DFT results

With DFT-PBEsol, we obtain for zirconium substituted for copper at the (112)[1-10] symmetrical tilt grain boundary in theta-CuAl₂ (one solute atom per 0.83 nm²) (remark: not checked against measurements) a solute binding energy at the most stable site relative to a substitutional site in bulk CuAl₂, negative if bound of -1.92 eV. Calculations on a Si atom (in C3H9Si; bonded to 3 C, and to O of the surface) of reacted SiMe3Cl (split into C3H9Si (on O and Y) and Cl (on Y)) on clean bixbyite Y₂O₃(111) surface (coverage 0.52 per nm²) with r2SCAN ΔSCF on r2SCAN+rVV10 geometries (remark: not checked against measurements; other products may be lower) yield a Si 2p3/2 core-level shift with respect to Si bound to 3 C and Cl in gaseous trimethylchlorosilane of -1.21 eV, an initial-state effect on the Si 2p3/2 CLBE shift, referenced to Si bonded to 3 C and Cl in SiMe3Cl vapor of -0.30 eV and a relaxation contribution to the Si 2p3/2 BE shift relative to Si bonded to 3 C and Cl in the free SiMe3Cl molecule of -0.91 eV. Calculations on an In atom (bonded to 5 O; 3.76 Å from the defect) at an O vacancy (charge +2; the missing O was bonded to 2 In and 1 Ga; nearest metals In at 2.2 Å, In at 2.3 Å, Ga at 2.8 Å, Ga at 3.3 Å and Ga at 3.5 Å) in amorphous In-Ga oxide (In:Ga = 1:2) with LAK on r2SCAN geometries (remark: such values missed their lab check, which had only other elements; a learned potential made the glass; includes a lasting rearrangement of the glass) yield a ¹¹⁵In NQCC (C_Q) of 202 MHz. With HSE06 on r2SCAN geometries, we obtain for a Ga atom (bonded to 4 O at 1.83 to 1.85 Å) in In-Ga-Zn oxide (amorphous, 1:2:1 metal atomic ratio) (defect-free, quenched sample 5) (remark: such values missed their lab check; a learned potential made the glass; the sign means little, as η is near 1) a ⁷¹Ga C_Q of 12.3 MHz.